| formula | space group | system | theory | remark | relative decrease in lattice thermal conductivity κL at 300 K [%] | excess thermal resistivity at 300 K [m K/kW] |
|---|---|---|---|---|---|---|
| gallium nitride | - | hafnium at the gallium position, charge +1, no free-carrier scattering, 1e20 defects/cm³, averaged over directions | HSE06 (partly with r2SCAN force constants) + T-matrix and Boltzmann transport | the same calculation in r2SCAN missed its lab check on dopants that give free carriers; the defect's scattering is probably a little low; from a small supercell, whose images affect the defect strongly | 55 | 5.2 |
| zinc blende Ge0.5Si0.5 | - | oxygen interstitial, ordered model, neutral, 1e20 defects/cm³ | r2SCAN + T-matrix and Boltzmann transport | this method missed its lab check; the real, disordered material conducts heat much less well; rough, as an atom is too loosely held to be harmonic | 50 | 7.8 |
| rutile SnO2 | P42/mnm | Y on Sn's site, charge -1, no free-carrier scattering, 1e20 defects/cm³, averaged over directions | PBEsol (partly with r2SCAN force constants) + T-matrix and Boltzmann transport | the same calculation in r2SCAN missed its lab check on dopants that give free carriers; the defect's scattering is probably a little low | 14 | 4.1 |
| gallium arsenide | - | silicon at the gallium position, charge +1, no free-carrier scattering, 1e20 defects/cm³ | r2SCAN + T-matrix and Boltzmann transport | this method missed its lab check on dopants that give free carriers; the defect's scattering is probably a little low | 18 | 5.3 |
| magnesium oxide | - | sulfur at the oxygen position, neutral, 1e20 defects/cm³ | r2SCAN + T-matrix and Boltzmann transport | this method missed its lab check | 21 | 5.1 |
| α-alumina | - | antimony at the aluminum position, charge -2, Sb relaxed off the site, no free-carrier scattering, 1e20 defects/cm³, averaged over directions | PBEsol (partly with r2SCAN force constants) + T-matrix and Boltzmann transport | the same calculation in r2SCAN missed its lab check on dopants that give free carriers; the defect's scattering is probably a little low; may not be converged in the phonon mesh; the change in the bonds probably reaches beyond the atoms calculated | 39 | 17 |
| boron nitride | F-43m | iron at the boron position, charge +1, no free-carrier scattering, 1e20 defects/cm³ | HSE06 (partly with r2SCAN force constants) + T-matrix and Boltzmann transport | the same calculation in r2SCAN missed its lab check on dopants that give free carriers; the defect's scattering is probably a little low; from a small supercell, whose images affect the defect strongly | 56 | 1.4 |
| indium phosphide | - | calcium at the indium position, charge -1, no free-carrier scattering, 1e20 defects/cm³ | PBEsol (partly with r2SCAN force constants) + T-matrix and Boltzmann transport | the same calculation in r2SCAN missed its lab check on dopants that give free carriers; the defect's scattering is probably a little low | 65 | 37 |